DFT results

| Compound | Symmetry | Theory | Result |
|---|---|---|---|
| CsRb2LuTe3 | C2/m | r2SCAN+rVV10 | shortest Lu–Te bond length 2.82 angstrom; shortest Rb–Te bond length 3.50 angstrom; shortest Cs–Te bond length 3.72 angstrom |
| Pt2SbTe2 | P63/mmc | HSE06 | theoretical energy gap 0.00 eV |
| Ba2IrAgZn6 | Fm-3m | r²SCAN | reflection dip wavelength λ_dip 570 nm; dip reflectance 41 % |
| ThPdBeSi2 | I-4m2 | r²SCAN | bandgap calculated with spin–orbit coupling (SOC) 0.00 eV |
| Mg5NpN5 | C2/m | r²SCAN | theoretical energy gap 0.61 eV |
| AlSiP | P3m1 | r²SCAN | average Al Bader charge 2.15 e; average Si Bader charge -0.03 e; average P Bader charge -2.12 e |
| TlBiZn2Cl8 | R-3 | r2SCAN+rVV10 | hull distance 37 meV per atom; atomization energy per atom 2.87 eV/atom; theoretical density 4.38 g/cm³; formation enthalpy with spin-orbit coupling -1.251 eV/atom |
| LaYAg2Sn2 | P3m1 | r²SCAN | L* 78; CIELAB red-green coordinate a* 1; b* 4; CIELAB chroma C* 4 |
| NaCaBeCl5 | C2/c | r2SCAN+rVV10 shifted to the HSE06 gap | long-wavelength index of refraction 1.64; optical dielectric constant 2.70; RI at 589 nm 1.66; birefringence in the long-wavelength limit 0.007; Δn at 589 nm 0.007; Abbe number 49 |
| Hf6CuAl2 | P-62m | r²SCAN | atomic volume 19.7 Å³ per atom |
| Zr3Rh2AuAl3 | P-62m | r²SCAN | DOS at E_F with SOC 0.23 per eV per atom |
| Mg3Ir2H12 | Cm | r²SCAN | cohesive energy including spin-orbit coupling 3.10 eV/atom |